First-principles data

- trigonal Hf2MgN4Ti (space group No. 152): DFT (r2SCAN) formation enthalpy -1.80 eV per atom
- orthorhombic GeK2P2 (space group No. 72): r²SCAN+rVV10 formation enthalpy -0.49 eV per atom
- spinel CoFe2O4 (space group Fd-3m): r²SCAN+U formation enthalpy -1.59 eV per atom [observed: formation enthalpy -1087.8 kJ/mol]
- triclinic O3Rb2Ti (space group No. 2): DFT (r2SCAN) formation enthalpy -2.57 eV per atom